Simulation summary

the dissociation of aqueous [FeF3(H2O)3] into H⁺ and [FeF3(OH)(H2O)2]⁻ was studied in ωB97M-V/SMD//B3LYP-D4 with no outer waters and a literature proton hydration energy (remark: this method missed its lab check; the method's mean absolute error on like measurements is 4.1 log units), where its acid dissociation constant (pKa) at 25 °C equals 5.3 and its standard molar Gibbs energy of reaction at 25 °C equals 30.2 kJ mol⁻¹. the aqueous equilibrium [HfCl2(OH)2(H2O)2] ⇌ [HfCl2(OH)3(H2O)]⁻ + H⁺ was studied in ωB97M-V/C-PCM//B3LYP-D4 with no outer waters and a literature proton hydration energy (remark: the same calculation in ωB97M-V/SMD missed its lab check), where its acid dissociation constant (pKa) at 25 °C equals 0.8. Within ωB97M-V/SMD//B3LYP-D4 with 12 explicit outer waters, the acid dissociation [Cu(C3H4N2)(H2O)5]²⁺ ⇌ [Cu(C3H4N2)(OH)(H2O)3]⁺ + H2O + H⁺ in water (ligand, in any protonation state: pyrazole) (remark: this method missed its lab check; the method's mean absolute error on like measurements is 1.6 log units) is found to have an acid dissociation constant (pKa) at 25 °C of 5.2 and a standard molar Gibbs energy of reaction at 25 °C of 29.9 kJ mol⁻¹. Within ωB97M-V/SMD//B3LYP-D4 with 12 explicit outer waters, the aqueous equilibrium [SbF2(OH)2]⁻ + H2O ⇌ [SbF2(OH)3]²⁻ + H⁺ (remark: this method missed its lab check; the method's mean absolute error on like measurements is 1.6 log units; a species often fell apart among outer waters) is found to have an acid dissociation constant (pKa) at 25 °C of 11.9 and a standard molar Gibbs energy of reaction at 25 °C of 67.9 kJ mol⁻¹. Within LC-ωPBE-D3(BJ)/SMD//B3LYP-D4 with no outer waters and a literature proton hydration energy, the ionization equilibrium [Al(C3H2O4)(H2O)4]⁺ ⇌ H⁺ + [Al(C3H2O4)(OH)(H2O)3] in aqueous media (ligand, in any protonation state: malonate) (remark: the same calculation in ωB97M-V/SMD missed its lab check; the method's mean absolute error on like measurements is 4.1 log units) is found to have an acid dissociation constant (pKa) at 25 °C of 3.8. the aqueous equilibrium [Co(SO4)(H2O)5] ⇌ [Co(SO4)(OH)(H2O)4]⁻ + H⁺ (ligand, in any protonation state: sulfate) was studied in ωB97M-V/SMD//B3LYP-D4 with 12 explicit outer waters (remark: this method missed its lab check; the method's mean absolute error on like measurements is 1.6 log units), where its acid dissociation constant (pKa) at 25 °C equals 9.5 and its standard molar Gibbs energy of reaction at 25 °C equals 54.2 kJ mol⁻¹. Within LC-ωPBE-D3(BJ)/SMD//B3LYP-D4 with no outer waters and a literature proton hydration energy, the ionization equilibrium [P(OH)4]⁺ ⇌ H⁺ + [PO(OH)3] in aqueous media (remark: the same calculation in ωB97M-V/SMD missed its lab check; the method's mean absolute error on like measurements is 4.1 log units) is found to have an acid dissociation constant (pKa) at 25 °C of -9.7. Within r²SCAN-D4/SMD//B3LYP-D4 with 12 explicit outer waters, [Ru(C2H7NO)(H2O)4]³⁺(aq) ⇌ [Ru(C2H6NO)(H2O)4]²⁺(aq) + H⁺(aq) (ligand, in any protonation state: ethanolamine) (remark: the same calculation in ωB97M-V/SMD missed its lab check; the method's mean absolute error on like measurements is 2.6 log units) is found to have an acid dissociation constant (pKa) at 25 °C of -3.5. the aqueous equilibrium [Pb(NH3)(H2O)5]²⁺ ⇌ [Pb(NH3)(OH)(H2O)2]⁺ + 2 H2O + H⁺ was studied in r²SCAN-D4/SMD//B3LYP-D4 with no outer waters and a literature proton hydration energy (remark: the same calculation in ωB97M-V/SMD missed its lab check; the method's mean absolute error on like measurements is 4.0 log units), where its acid dissociation constant (pKa) at 25 °C equals 5.3. Within ωB97M-V/C-PCM//B3LYP-D4 with no outer waters and a literature proton hydration energy, the aqueous hydrolysis step [TeOF5]⁻ + H2O → [TeOF5(OH)]²⁻ + H⁺ (remark: the same calculation in ωB97M-V/SMD missed its lab check) is found to have an acid dissociation constant (pKa) at 25 °C of 16.4. the acid dissociation [Ce(C2HO4)(H2O)7]²⁺ ⇌ [Ce(C2O4)(H2O)6]⁺ + H2O + H⁺ in water (ligand, in any protonation state: oxalate) was studied in ωB97M-V/SMD//B3LYP-D4 with 12 explicit outer waters (remark: this method missed its lab check; the method's mean absolute error on like measurements is 1.6 log units), where its acid dissociation constant (pKa) at 25 °C equals 2.1 and its standard molar Gibbs energy of reaction at 25 °C equals 12.2 kJ mol⁻¹. Within r²SCAN-D4/SMD//B3LYP-D4 with no outer waters and a literature proton hydration energy, the dissociation of aqueous [Zr(C2H4NO2)(OH)3(H2O)] into H⁺ and [Zr(C2H4NO2)(OH)4]⁻ (ligand, in any protonation state: glycinate) (remark: the same calculation in ωB97M-V/SMD missed its lab check; the method's mean absolute error on like measurements is 4.0 log units) is found to have an acid dissociation constant (pKa) at 25 °C of 8.4.